Computed values

CCSD(T)//ωB97X-D3(BJ) gives the gas-phase dissociative electron attachment e⁻ + GeH(CF3) → GeH⁻ + CF3 (remark: not checked against measurements) a thermochemical threshold energy at 0 K of 1.55 eV. harmonic transition-state theory on r2SCAN+rVV10//rev-vdW-DF2 predicts that the dissociation of adsorbed CH₃CH₂CH₂CH into adsorbed CH₃CH₂CH₂C and H on the Al/Ni-terminated NiAl(110) surface (remark: the same calculation in rev-vdW-DF2 missed its lab check on barriers) has a log10 of the forward rate constant in s⁻¹ (200 °C) of 11.0, a log10 of the forward rate constant in s⁻¹ (300 °C) of 11.5, a log10 of the forward rate constant in s⁻¹ (400 °C) of 11.8 and a log10 of the backward rate constant in s⁻¹ (300 °C, per site at unit coverages) of 6.9.